{"compound": "ordered Hf0.5Zr0.5O2", "space_group": "No. 31", "method": "DFT (PBE)", "volume [Å³ per atom]": 13}
{"compound": "InGaAlN3", "space_group": "I4mm", "method": "SevenNet-0 (machine-learned potential)", "elastic constant C44 [GPa]": 81.04, "Poisson's ratio (Hill average)": 0.311, "longitudinal speed of sound in a polycrystal [km/s]": 6.477, "transverse speed of sound in a polycrystal [km/s]": 3.395, "elastic Debye temperature [K]": 504.0}
{"compound": "AlCu", "space_group": "No. 166", "method": "DFT (PBEsol)", "energy of formation [eV per atom]": -0.1, "expt.": "AlCu (C2/m): formation enthalpy = -9.5 kcal/mol (298 K)"}
{"compound": "γ′-Fe4C", "method": "MACE-MPA-0 (machine-learned potential)", "shear modulus (Hill average) [GPa]": 103.5, "Young's modulus (Hill average) [GPa]": 270.3, "elastic constant C11 [GPa]": 404.4, "elastic constant C12 [GPa]": 144.8, "elastic constant C44 [GPa]": 88.95}